r2SCAN+rVV10 with PBEsol's Born charges and ε∞ run on TiO₂:Al (rutile, 2 Al_Ti + 1 V_O in 8 f.u.), SnO₂-clamped (110) epitaxial film, most stable arrangement identified, space group P1, ideal rutile axis convention with a ≤ b, fixed-strain monodomain values at 0 K (remark: this method missed its lab check; the cell is polar, so this may be a frozen ferroelectric's response; undoped rutile TiO2 comes out much too soft) finished: average static permittivity ⟨ε_s⟩ = 46.4, out-of-plane static dielectric constant = 55.2, static relative permittivity along the a axis = 43.2, static dielectric constant along b = 47.8, static permittivity ε_c = 48.1
DFT-LDA run on Ruddlesden-Popper-type Ca₃Ti₂O₇, (001) film at +2% biaxial strain, space group Cmc21, the ideal Ruddlesden-Popper cell's axes a ≤ b, single domain at 0 K and fixed strain (remark: the same calculation in r2SCAN+rVV10 missed its lab check; the cell is polar, so this may be a frozen ferroelectric's response) finished: average static permittivity ⟨ε_s⟩ = 50.5, out-of-plane static dielectric constant = 22.0, static relative permittivity along the a axis = 64.7, static dielectric constant along b = 64.7, static permittivity ε_c = 22.0
r2SCAN+rVV10 run on Pca2₁ ZrO₂ with In on 12.5% and Nb on 12.5% of the cation sites, unstressed, disorder represented by a single Zr₂₄In₄Nb₄O₆₄ quasirandom cell finished: average low-frequency dielectric constant at constant strain = 26.4, ε_aa(0) at fixed strain, a being the long axis = 22.3, strain-clamped static dielectric constant ε_bb = 28.3, clamped static relative permittivity along the polar axis c = 28.6
r2SCAN+rVV10 with PBEsol's Born charges and ε∞ run on SrTiO₃ (perovskite, 8 f.u.) with In-for-Ti substitution (×2) and O vacancy (×1), lowest-energy configuration found, zero stress, space group P1, pseudocubic axes a ≤ b ≤ c, single-domain response at 0 K and constant strain (remark: this method missed its lab check; the cell is polar, so this may be a frozen ferroelectric's response; omits the quantum motion that keeps real SrTiO3 non-polar) finished: average static permittivity ⟨ε_s⟩ = 95.1, static relative permittivity along the a axis = 139, static dielectric constant along b = 101, static permittivity ε_c = 45.3
r2SCAN+rVV10 with PBEsol's Born charges and ε∞ run on rutile TiO2 with 2 Sc for Ti and 1 O vacancy in 8 formula units, lowest arrangement found, (110) film at 0% biaxial strain, space group Imm2, the ideal rutile cell's axes a ≤ b, single domain at 0 K and fixed strain (remark: this method missed its lab check; for one orientation of the dopants; undoped rutile TiO2 comes out much too soft) finished: average static permittivity ⟨ε_s⟩ = 38.0, out-of-plane static dielectric constant = 19.1, static relative permittivity along the a axis = 37.4, static dielectric constant along b = 37.4, static permittivity ε_c = 39.3
r2SCAN+rVV10 run on Y,Sc-codoped polar orthorhombic (Pca2_1) ZrO₂ with Y on 3.12% and Sc on 3.12% of the cation sites and compensating vacancies on 1.56% of the O sites, unstressed, disorder represented by a single Zr₃₀YScO₆₃ quasirandom cell finished: average low-frequency dielectric constant at constant strain = 24.8, ε_aa(0) at fixed strain, a being the long axis = 21.0, strain-clamped static dielectric constant ε_bb = 26.1, clamped static relative permittivity along the polar axis c = 27.2
r2SCAN meta-GGA run on La-doped, O-deficient tetragonal HfO₂ (P42/nmc) with La on 6.25% of cation sites and compensating vacancies on 1.56% of O sites, coherent with the (001) plane of the polar phase at -3% biaxial strain, in its own most stable orientation, one SQS supercell (Hf₃₀La₂O₆₃) (remark: the same calculation in r2SCAN+rVV10 missed its lab check; the tetragonal cell is distorted, and is tetragonal only on average) finished: average low-frequency dielectric constant at constant strain = 32.5, clamped out-of-plane static dielectric constant with the c axis lying in the film plane = 39.8, lowest principal static dielectric constant at constant strain = 24.6, intermediate principal static dielectric constant (strain-clamped) = 30.2, highest principal static relative permittivity at constant strain = 42.5
DFT (PBEsol) run on polar orthorhombic (Pca21) ZrO2 with Ti on 6.25% of the cation sites, (001) film at -2% biaxial strain, one quasi-random Zr30Ti2O64 cell (remark: not checked against measurements) finished: average low-frequency dielectric constant at constant strain = 26.3, film k value (static, out-of-plane, fixed strain) = 28.2, tr(ε_∞)/3 = 5.67, ε_aa(0) at fixed strain, a being the long axis = 22.7, strain-clamped static dielectric constant ε_bb = 28.1, clamped static relative permittivity along the polar axis c = 28.2